SiI3CH3 adsorbed on Si-terminated TaSi2(10-12)
functional: rev-vdW-DF2
remark: this method missed its lab check
adsorption energy (negative if bound): -0.67 eV
formation energy (against CH4(g), SiH4(g), HI(g) and H2(g)): -2.63 eV

Br(ads) as an atomic adsorbate on Si-terminated NbSi2(10-12)
functional: detailed balance with unit sticking on r2SCAN+rVV10//rev-vdW-DF2
remark: the same calculation in rev-vdW-DF2 missed its lab check on binding energies
log10 of the desorption rate constant in s⁻¹ (200 °C): -21.2
log10 of the desorption rate constant in s⁻¹ (300 °C): -15.1
log10 of the desorption rate constant in s⁻¹ (400 °C): -10.7

substitutional N at the O site in a-InGaZnO with In:Ga:Zn = 2:1:1, mean over sites
functional: r2SCAN
remark: a learned potential made the glass; not checked against measurements, and a related check on crystals missed; a single hole may be bound too weakly
transition level below conduction band (+1/0): 0.71 eV
transition level below conduction band (0/-1): 0.49 eV
transition level above valence band (+1/0): 0.54 eV
transition level above valence band (0/-1): 0.76 eV

atomic oxygen adsorbed on ruthenium (10-15) with oxygen preadsorbed at 5.9 atoms/nm², 1.69 nm² cell
functional: r2SCAN+rVV10//rev-vdW-DF2
remark: the same calculation in rev-vdW-DF2 missed its lab check on clean surfaces; the search may have missed a lower arrangement of the layer; the clean surface's cell may differ in width
change in adsorption energy from the clean surface (positive if weaker): 0.87 eV